{"compound": "Sn2AsTe", "space_group": "P-3m1", "system": "P substituting for Te (site 2 of 2), 1 in 9", "method": "HSE03", "DOS within ~0.4 eV of EF [states/eV per atom]": 0.415}
{"compound": "Hf2Pt2S3Se5", "system": "Te on the S site (site 1 of 3) in a sheet, 1 in every 9 substituted", "method": "BEEF-vdW", "IP [eV]": 5.89}
{"compound": "Sr3CaN2H2", "space_group": "R-3m", "method": "HSE06", "formation energy [eV/atom]": -0.66}
{"compound": "hexagonal Hf3GeN2", "space_group": "P63/mmc, #194", "method": "GGA-PBEsol", "elastic constant C33 [GPa]": 318.2, "elastic constant C44 [GPa]": 135.1, "Poisson's ratio νH in the Hill approximation": 0.274}
{"compound": "monoclinic Au2Pd3Sn2 (0 0 1) surface", "space_group": "C2/m, #12", "system": "13.0 Å thick film", "method": "HSE06", "vacuum work function [eV]": 4.55}
{"compound": "NiWO4", "space_group": "P2/c", "system": "Hf substituting for W, 1 in 4", "method": "r²SCAN+rVV10", "remark": "not the ground state", "total spin magnetic moment of the cell [μ_B]": 6, "largest local magnetic moment (spin contribution) [μ_B]": 1.504}
{"compound": "tetragonal ordered Cs0.5Rb0.5H", "space_group": "P4/mmm, #123", "system": "neutral Cs self-interstitial, 32-atom host supercell, chemical potentials taken from the elemental phases", "method": "LDA", "remark": "doubtful: it includes the strain energy of another functional's geometry", "formation enthalpy [eV]": 3.20}
{"compound": "trigonal HfZr2SiC4 (11-20) surface", "space_group": "P3m1, #156", "system": "8.6 Å thick film", "method": "GGA-PBEsol", "IP [eV]": 3.35}